Simulation summary

Calculations on MgC2 (magnesium acetylide) [P4_2/mnm, tetragonal] with r2SCAN meta-GGA yield a 2p-projected electron count per C site in the occupied bands of 3.3 and a C 2p-band center vs. VBM (occupied states) of -2.10 eV.